Within optB88-vdW, AgPt5 in P4/mmm is found to have an average DOS within approximately ±0.2 eV of the Fermi level of 1.503 states/eV per atom.

Within MS2, Nb2MoAl9 in Fmmm is found to have an average DOS within approximately ±0.4 eV of the Fermi level of 0.328 states/eV per atom.